DFT results

At the MACE-MPA-0 (machine-learned potential) level, CuSbS3 (C2/m) shows a max. Γ phonon freq. (computed cell) of 329.3 cm⁻¹.
At the PET-OMat-S (machine-learned potential) level, MgPb3S2SeTe (I4mm) shows a max. Γ phonon freq. (computed cell) of 304.4 cm⁻¹.
At the PET-OMat-S (machine-learned potential) level, Rb2CuAuIBr5 (Fmm2) shows a max. Γ phonon freq. (computed cell) of 293.1 cm⁻¹.
According to MACE-MPA-0 (machine-learned potential), Zn3Hg3Se4Te2 (Cm) has a max. Γ phonon freq. (computed cell) of 195.3 cm⁻¹ and a ΔE_mix vs. P31m Hg3Se2Te and P31m Zn3Se2Te of 18.02 meV/atom.
According to PET-OMat-S+D3(BJ) (machine-learned potential), Bi4MoWO12 (Cm) has a max. Γ phonon freq. (computed cell) of 822.6 cm⁻¹.
According to PET-OMat-S (machine-learned potential), IrNi2Pd3 (Amm2) has a max. Γ phonon freq. (computed cell) of 226.5 cm⁻¹ and a ΔE_mix vs. Amm2 IrNi5 and Amm2 IrPd5 of 25.60 meV/atom.
According to PET-OMAD-S (machine-learned potential), ordered Sn0.5Si2.5C (P-42m) (remark: doubtful: it relaxed to a cell whose proportions differ from the given one's by over 8%) has a max. Γ phonon freq. (computed cell) of 864.0 cm⁻¹.
At the GGA-PBEsol level, LuScB2O6 (R-3) shows a max. Γ phonon freq. (computed cell) of 1228 cm⁻¹ and a ΔE_mix vs. R-3c LuBO3 and R-3c ScBO3 of -2.060 meV/atom.
At the PET-MAD-S 1.6 (machine-learned potential) level, Ba10As3P3 (Amm2) shows a max. Γ phonon freq. (computed cell) of 201.9 cm⁻¹.
According to PET-OMat-S+D3(BJ) (machine-learned potential), AsP3Se6 (Cm) has a max. Γ phonon freq. (computed cell) of 380.2 cm⁻¹.
According to SevenNet-l3i5 (machine-learned potential), Ga4Al2P4SbAs (Cmmm) has a max. Γ phonon freq. (computed cell) of 345.3 cm⁻¹.
According to GFN1-xTB (tight binding), ordered Si0.375Ge0.625 (Amm2) has a max. Γ phonon freq. (computed cell) of 342.8 cm⁻¹ and a mixing enthalpy (reference states: Si and Ge, both in space group I4/mmm) of -50.67 meV/atom.
At the PET-OMat-S+D3(BJ) (machine-learned potential) level, ordered Cs0.375Na0.625Te (Cm) shows a max. Γ phonon freq. (computed cell) of 170.2 cm⁻¹.
At the PET-OMat-S (machine-learned potential) level, CaZnW2O8 (I-4) shows a max. Γ phonon freq. (computed cell) of 837.8 cm⁻¹.
At the SevenNet-0 (machine-learned potential) level, TiMnPd6Zn8 (I4/mmm) shows a max. Γ phonon freq. (computed cell) of 202.9 cm⁻¹.
According to r²SCAN, Mg5Zn7Ge6O24 (P1) has a max. Γ phonon freq. (computed cell) of 813.7 cm⁻¹ and a ΔE_mix vs. R-3 Zn2GeO4 and R-3 Mg2GeO4 of -2.039 meV/atom.
According to MACE-MPA-0+D3(BJ) (machine-learned potential), NaLi5O6 (R32) has a max. Γ phonon freq. (computed cell) of 741.5 cm⁻¹.
According to PET-MAD-S 1.6 (machine-learned potential), Cd5STe2Se2 (Cm) has a max. Γ phonon freq. (computed cell) of 203.6 cm⁻¹.
According to SevenNet-0 (machine-learned potential), Sn2SbTe3Se (C2) has a max. Γ phonon freq. (computed cell) of 146.8 cm⁻¹ and a ΔE_mix vs. Fdd2 Sn2SbSe4 and Fdd2 Sn2SbTe4 of 12.12 meV/atom.
According to PET-OMat-S (machine-learned potential), PdPtNi6B4 (Amm2) has a max. Γ phonon freq. (computed cell) of 572.9 cm⁻¹ and a ΔE_mix vs. Fmm2 PdNi3B2 and Fmm2 PtNi3B2 of -0.366 meV/atom.
According to MACE-MPA-0 (machine-learned potential), BaCaPdO3 (C2/c) has a max. Γ phonon freq. (computed cell) of 510.6 cm⁻¹.
According to MACE-MPA-0 (machine-learned potential), Ca3Cu6As3Sb2P (P31m) has a max. Γ phonon freq. (computed cell) of 290.3 cm⁻¹.
At the GGA-PBEsol level, CsTaAs2O8 (C2/m) shows a max. Γ phonon freq. (computed cell) of 989.5 cm⁻¹.
According to GGA-PBEsol, Nb3Se (Pm-3n) has a max. Γ phonon freq. (computed cell) of 296.9 cm⁻¹, a Poisson's ratio (Voigt–Reuss–Hill average) of 0.300, a longitudinal wave velocity of the polycrystalline aggregate of 5.694 km/s, a transverse sound velocity v_t of the polycrystalline aggregate of 3.043 km/s and a θ_D from elastic constants of 397.6 K.